Simulation summary

one-shot HSE06 on r2SCAN+rVV10 orbitals and geometries predicts that a freestanding (010)-oriented ZrO<sub>2</sub> thin film 6 cation layers thick, cut from the ferroelectric orthorhombic Pca2_1 phase (polar axis ∥ c, biaxial strain ε = +3%, uncapped) (remark: this method missed its lab check; it may have no barrier to the lower form; only metastable; the k-mesh can miss a band edge) has a mean bulk-based ionization potential (IP) of the top and bottom surfaces of 8.61 eV.
HSE06 on r2SCAN+rVV10 geometries gives an m-HfO<sub>2</sub> (-111) slab in vacuum (P21/c, 2 cation layers) (2 F in place of one O, substitution density 4 per 44 Å² on each surface) (remark: not checked against measurements; it may have no barrier to the lower form; only metastable; the k-mesh can miss a band edge) a VBM depth below the mean vacuum level of the two faces of 11.00 eV, an average electron affinity (EA) of the top and bottom surfaces of 4.30 eV and a computed VBM–CBM gap (counting any surface states) of 6.7 eV.
r2SCAN+rVV10 predicts that an m-Hf<sub>0.5</sub>Zr<sub>0.5</sub>O<sub>2</sub> (111) slab in vacuum (P21/c, 5 cation layers) (alternating Hf/Zr layers, coverage of 3 NH<sub>3</sub> per 49 Å² surface cell on each side) (remark: not checked against measurements; sensitive to the arrangement of H; the k-mesh can miss a band edge) has a surface ionization potential on the side where the vacuum level lies higher of 4.71 eV, a depth of the valence band maximum below the lower of the two surface vacuum levels of 4.12 eV, a χ (face with higher E<sub>vac</sub>) of 1.22 eV, an electron affinity χ at the face with the lower vacuum level of 0.62 eV and a computed VBM–CBM gap (counting any surface states) of 3.5 eV.